{"compound": "monoclinic TaSbO5", "space_group": "C2/c", "system": "evaluated at temperature T = 300 K", "method": "r²SCAN", "lattice thermal conductivity within one 100 nm grain (a) [W/(m K)]": 6.5, "lattice thermal conductivity within one 100 nm grain (b) [W/(m K)]": 2.8, "lattice thermal conductivity within one 100 nm grain (c) [W/(m K)]": 2.1}
{"compound": "triclinic GaAsSeS3", "space_group": "P1", "system": "evaluated at temperature T = 300 K", "method": "r2SCAN+rVV10", "lattice thermal conductivity within one 100 nm grain (a) [W/(m K)]": 2.2, "lattice thermal conductivity within one 100 nm grain (b) [W/(m K)]": 2.3, "lattice thermal conductivity within one 100 nm grain (c) [W/(m K)]": 2.8}
{"compound": "tetragonal Zn2SnS4", "space_group": "I-42m", "system": "evaluated at temperature T = 300 K", "method": "r²SCAN", "lattice thermal conductivity within one 100 nm grain (a) [W/(m K)]": 3.7, "lattice thermal conductivity within one 100 nm grain (b) [W/(m K)]": 3.7, "lattice thermal conductivity within one 100 nm grain (c) [W/(m K)]": 5.8}
{"compound": "orthorhombic ZnPdPt2O6", "space_group": "Cmmm", "system": "evaluated at temperature T = 300 K", "method": "r²SCAN", "lattice thermal conductivity within one 100 nm grain (a) [W/(m K)]": 8.2, "lattice thermal conductivity within one 100 nm grain (b) [W/(m K)]": 7.4, "lattice thermal conductivity within one 100 nm grain (c) [W/(m K)]": 16}
{"compound": "rhombohedral iron(III) bromide (FeBr3)", "space_group": "R-3", "system": "evaluated at temperature T = 300 K", "method": "r2SCAN+U+rVV10", "lattice thermal conductivity within one 100 nm grain (a) [W/(m K)]": 2.4, "lattice thermal conductivity within one 100 nm grain (b) [W/(m K)]": 2.4, "lattice thermal conductivity within one 100 nm grain (c) [W/(m K)]": 0.50}
{"compound": "monoclinic bismuth metasilicate (Bi2SiO5)", "space_group": "C2/c", "system": "evaluated at temperature T = 300 K", "method": "r²SCAN", "lattice thermal conductivity within one 100 nm grain (a) [W/(m K)]": 1.1, "lattice thermal conductivity within one 100 nm grain (b) [W/(m K)]": 1.1, "lattice thermal conductivity within one 100 nm grain (c) [W/(m K)]": 1.2}
{"compound": "monoclinic Sr6Sc2Al4O15", "space_group": "C2", "system": "evaluated at temperature T = 300 K", "method": "r²SCAN", "lattice thermal conductivity within one 100 nm grain (a) [W/(m K)]": 1.5, "lattice thermal conductivity within one 100 nm grain (b) [W/(m K)]": 1.9, "lattice thermal conductivity within one 100 nm grain (c) [W/(m K)]": 1.7}
{"compound": "tetragonal Sr3GeO5", "space_group": "P4/ncc", "system": "evaluated at temperature T = 300 K", "method": "r²SCAN", "lattice thermal conductivity within one 100 nm grain (a) [W/(m K)]": 2.1, "lattice thermal conductivity within one 100 nm grain (b) [W/(m K)]": 2.1, "lattice thermal conductivity within one 100 nm grain (c) [W/(m K)]": 1.7}
{"compound": "orthorhombic CsNdZnTe3", "space_group": "Cmcm", "system": "evaluated at temperature T = 300 K", "method": "r2SCAN+rVV10", "lattice thermal conductivity within one 100 nm grain (a) [W/(m K)]": 1.3, "lattice thermal conductivity within one 100 nm grain (b) [W/(m K)]": 0.33, "lattice thermal conductivity within one 100 nm grain (c) [W/(m K)]": 0.78}
{"compound": "orthorhombic silver aluminum sulfide (AgAlS2)", "space_group": "Pna2_1", "system": "evaluated at temperature T = 300 K", "method": "r²SCAN", "lattice thermal conductivity within one 100 nm grain (a) [W/(m K)]": 0.78, "lattice thermal conductivity within one 100 nm grain (b) [W/(m K)]": 0.76, "lattice thermal conductivity within one 100 nm grain (c) [W/(m K)]": 0.84}
{"compound": "monoclinic Cu3AsSe3S", "space_group": "Cm", "system": "evaluated at temperature T = 300 K", "method": "r²SCAN", "lattice thermal conductivity within one 100 nm grain (a) [W/(m K)]": 2.1, "lattice thermal conductivity within one 100 nm grain (b) [W/(m K)]": 2.2, "lattice thermal conductivity within one 100 nm grain (c) [W/(m K)]": 1.9}
{"compound": "monoclinic nickel pyrovanadate (Ni2V2O7)", "space_group": "P2_1/c", "system": "evaluated at temperature T = 600 K", "method": "r2SCAN+U", "lattice thermal conductivity within one 100 nm grain (a) [W/(m K)]": 3.0, "lattice thermal conductivity within one 100 nm grain (b) [W/(m K)]": 3.3, "lattice thermal conductivity within one 100 nm grain (c) [W/(m K)]": 3.0}
{"compound": "triclinic Ba3Ge2B6O16", "space_group": "P-1", "system": "evaluated at temperature T = 300 K", "method": "r²SCAN", "lattice thermal conductivity within one 100 nm grain (a) [W/(m K)]": 2.0, "lattice thermal conductivity within one 100 nm grain (b) [W/(m K)]": 1.0, "lattice thermal conductivity within one 100 nm grain (c) [W/(m K)]": 1.9}
{"compound": "orthorhombic Si2Te", "space_group": "Cmcm", "system": "evaluated at temperature T = 600 K", "method": "r2SCAN+rVV10", "lattice thermal conductivity within one 100 nm grain (a) [W/(m K)]": 9.3, "lattice thermal conductivity within one 100 nm grain (b) [W/(m K)]": 0.44, "lattice thermal conductivity within one 100 nm grain (c) [W/(m K)]": 6.0}
{"compound": "weberite-type Dy3TaO7", "space_group": "C222_1", "system": "evaluated at temperature T = 300 K", "method": "r²SCAN", "lattice thermal conductivity within one 100 nm grain (a) [W/(m K)]": 1.6, "lattice thermal conductivity within one 100 nm grain (b) [W/(m K)]": 1.9, "lattice thermal conductivity within one 100 nm grain (c) [W/(m K)]": 2.4}
{"compound": "orthorhombic K2AgAs", "space_group": "Cmcm", "system": "evaluated at temperature T = 300 K", "method": "r2SCAN+rVV10", "lattice thermal conductivity within one 100 nm grain (a) [W/(m K)]": 1.2, "lattice thermal conductivity within one 100 nm grain (b) [W/(m K)]": 1.0, "lattice thermal conductivity within one 100 nm grain (c) [W/(m K)]": 1.6}
{"compound": "sarcopside-type nickel phosphate", "space_group": "P2_1/c", "system": "evaluated at temperature T = 300 K", "method": "r2SCAN+U", "lattice thermal conductivity within one 100 nm grain (a) [W/(m K)]": 4.4, "lattice thermal conductivity within one 100 nm grain (b) [W/(m K)]": 6.5, "lattice thermal conductivity within one 100 nm grain (c) [W/(m K)]": 5.0}
{"compound": "orthorhombic ordered Ba0.5Ca0.5O", "space_group": "Pnma", "system": "evaluated at temperature T = 300 K", "method": "r²SCAN", "lattice thermal conductivity within one 100 nm grain (a) [W/(m K)]": 2.2, "lattice thermal conductivity within one 100 nm grain (b) [W/(m K)]": 3.8, "lattice thermal conductivity within one 100 nm grain (c) [W/(m K)]": 2.1}
{"compound": "monoclinic YBiTe3", "space_group": "P2_1/m", "system": "evaluated at temperature T = 300 K", "method": "r2SCAN+rVV10", "lattice thermal conductivity within one 100 nm grain (a) [W/(m K)]": 0.60, "lattice thermal conductivity within one 100 nm grain (b) [W/(m K)]": 1.4, "lattice thermal conductivity within one 100 nm grain (c) [W/(m K)]": 0.64}
{"compound": "rhombohedral Sr3YbRhO6", "space_group": "R-3c", "system": "evaluated at temperature T = 600 K", "method": "r²SCAN", "lattice thermal conductivity within one 100 nm grain (a) [W/(m K)]": 1.8, "lattice thermal conductivity within one 100 nm grain (b) [W/(m K)]": 1.8, "lattice thermal conductivity within one 100 nm grain (c) [W/(m K)]": 3.1}
{"compound": "monoclinic V3OF5", "space_group": "C2/m", "system": "evaluated at temperature T = 300 K", "method": "r2SCAN+U", "lattice thermal conductivity within one 100 nm grain (a) [W/(m K)]": 7.9, "lattice thermal conductivity within one 100 nm grain (b) [W/(m K)]": 6.1, "lattice thermal conductivity within one 100 nm grain (c) [W/(m K)]": 6.4}
{"compound": "trigonal YGaIrO6", "space_group": "P-31c", "system": "evaluated at temperature T = 600 K", "method": "r²SCAN", "lattice thermal conductivity within one 100 nm grain (a) [W/(m K)]": 3.0, "lattice thermal conductivity within one 100 nm grain (b) [W/(m K)]": 3.0, "lattice thermal conductivity within one 100 nm grain (c) [W/(m K)]": 2.4}
{"compound": "double perovskite Ca2MnWO6", "system": "evaluated at temperature T = 300 K", "method": "r2SCAN+U", "lattice thermal conductivity within one 100 nm grain (a) [W/(m K)]": 3.0, "lattice thermal conductivity within one 100 nm grain (b) [W/(m K)]": 2.7, "lattice thermal conductivity within one 100 nm grain (c) [W/(m K)]": 2.9}
{"compound": "CsRbCa2Bi2", "space_group": "P4mm", "system": "at 300 K", "method": "r2SCAN+rVV10", "lattice thermal conductivity within one 100 nm grain (a) [W/(m K)]": 1.4, "lattice thermal conductivity within one 100 nm grain (b) [W/(m K)]": 1.4, "lattice thermal conductivity within one 100 nm grain (c) [W/(m K)]": 0.53}